Computed values

single Pd adatom on the Au(100) surface by r2SCAN+rVV10 → shortest distance to an Au atom at the most stable adsorption site 2.65 Å, vertical adatom height in the most favourable adsorption site, referenced to the clean surface's outermost atom 1.50 Å, Bader charge q in the most favorable site 0.05 e, abs(m_s) of the adatom from Hirshfeld partitioning, lowest-energy adsorption site 0.00 μ_B